r²SCAN run on intermetallic LaNi4In (space group No. 65) finished: ΔH_f = -0.28 eV per atom
r2SCAN+rVV10 run on antimony selenide (Sb2Se3) (space group No. 186) finished: ΔH_f = -0.14 eV per atom; vs experiment: Sb2Se3 (Pnma): formation enthalpy = -30.5 kcal/mol (298 K, high-temperature calorimetry)
r²SCAN run on intermetallic IrBe3 (space group No. 12) finished: ΔH_f = -0.54 eV per atom
HSE run on GaS (space group Pnnm) finished: ΔH_f = -0.70 eV per atom; vs experiment: GaS (P63/mmc): formation enthalpy = -50 kcal/mol (298 K)
r2SCAN+rVV10 run on CuCd2I5 (copper cadmium iodide) (space group No. 63) finished: ΔH_f = -0.54 eV per atom
r2SCAN+rVV10 run on Rb2GeS3 (space group No. 12) finished: ΔH_f = -1.12 eV per atom
r²SCAN run on Ni2AlSi3 (nickel aluminum silicide) (space group No. 224) finished: ΔH_f = -0.47 eV per atom
r²SCAN run on NaPdAg (space group Imma) finished: ΔH_f = -0.16 eV per atom
r2SCAN+rVV10 run on CsHgBrCl2 (space group P3221) finished: ΔH_f = -1.39 eV per atom
r²SCAN run on intermetallic SrTl (space group No. 221) finished: ΔH_f = -0.52 eV per atom
HSE run on hexagonal lanthanum hydroxide finished: ΔH_f = -2.02 eV per atom; vs experiment: formation enthalpy = -1410 kJ/mol (298.15 K)
rev-vdW-DF2 run on SrN (space group C2/m) finished: ΔH_f = -0.68 eV per atom
GGA-PBE run on intermetallic Zr2IrCu (space group No. 225) finished: ΔH_f = -0.52 eV per atom
r²SCAN run on SrCa2(O2)3 (space group I4/mmm) finished: ΔH_f = -2.05 eV per atom
r²SCAN run on RbAl3Te5 (rubidium aluminum telluride) (space group No. 8) finished: ΔH_f = -0.72 eV per atom
r2SCAN+rVV10 run on YBiNb2O8 (yttrium bismuth niobium oxide) (space group No. 3) finished: ΔH_f = -2.92 eV per atom
r²SCAN run on LaPd2B2C (space group I4/mmm) finished: ΔH_f = -0.58 eV per atom
r²SCAN run on Sc2TcBe (space group Fm-3m) finished: ΔH_f = -0.13 eV per atom
r²SCAN run on orthorhombic LaInO3 (space group Pnma) finished: ΔH_f = -2.80 eV per atom
r²SCAN run on potassium tungstate (K2WO4) (space group No. 12) finished: ΔH_f = -2.37 eV per atom; vs experiment: formation enthalpy = -1581.6 kJ/mol (monoclinic, 298 K)
r²SCAN run on SrSnSe2 (strontium tin selenide) (space group No. 166) finished: ΔH_f = -1.34 eV per atom
r2SCAN+rVV10 run on TlGe2IBr4 (space group I4/mcm) finished: ΔH_f = -0.60 eV per atom
r²SCAN run on intermetallic Na2Ag2Sn (space group No. 164) finished: ΔH_f = -0.04 eV per atom
r²SCAN run on platinum monoboride (PtB) (space group No. 194) finished: ΔH_f = 0.07 eV per atom